Task: estimate the HSE result for a near-interface V_O–Cl complex for a-Al₂O₃ on ZnO(112̄0) (within non-crystalline Al₂O₃, 0.5 Å from interface no. 1) (remark: one site in one model; a lower structure may be missing; not checked against measurements).
Answer: defect passivation energy with a reservoir of Cl₂ molecules and a mid-gap Fermi level in ZnO (negative for an exothermic reaction) 0.58 eV and ΔE_pass for HCl → 1/2 H₂ passivation (exothermic < 0), EF at midgap of ZnO 1.56 eV

Task: estimate the r²SCAN result for the Si-Si + Cl complex at a regular bond near the Si₄O₅N₂/Si(001) interface (at a depth of 1.0 Å in the Si from interface 1) (remark: one site in one model; the passivant doesn't stay bonded at the defect; not checked against measurements).
Answer: defect passivation energy with chemical potentials set by Cl₂ molecules (Fermi energy at Si midgap, negative if exothermic) -0.82 eV and reaction energy for passivation by HCl with release of 1/2 H₂ (EF at Si mid-gap, negative = exothermic) 0.15 eV